DFT results

Within PET-OMat-S (machine-learned potential), Al2NP (Pmc21) is found to have a Debye temperature ΘD from the average sound velocity of 649.5 K.
CaCu₂Sn₂ (C2/m) was studied in LDA, where its Debye temperature ΘD from the average sound velocity equals 266.5 K.